DFT results

A Ti atom (in I2Ti; bonded to 2 I, and to 2 O of the surface) of the adsorbed product of the step O-H* + O-TiI3* → (O)2TiI2* + HI (earlier: TiI4 binds at O-H and loses I as HI) on hydroxylated anatase TiO2(001), with 4.7 terminal OH per nm² (coverage 0.78 per nm²) was studied in r²SCAN on r²SCAN+rVV10 geometries (remark: the real surface's full reconstruction is left out; the product may have lower forms), where its ground-state QTAIM charge of Ti equals 1.98 e, its atoms-in-molecules (AIM) charge on Ti with the core vacancy present and its charge counted equals 1.70 e and its Bader electron gain ΔN of the adsorbate in response to core ionization (overestimates the transferred charge) equals 0.57. A surface Ti atom (bonded to 5 N, and to S of the adsorbate; level with the adsorbate-free surface's top heavy atom; one of 2 alike) beside reacted SF4 (split into FS (on Ti) and 3 × F (on Ti)) on clean TiN(100) (adsorption density 0.86 nm⁻²) was studied in r²SCAN on r²SCAN+rVV10 geometries (remark: other products may be lower), where its ground-state QTAIM charge of Ti equals 1.86 e and its atoms-in-molecules (AIM) charge on Ti with the core vacancy present and its charge counted equals 1.49 e.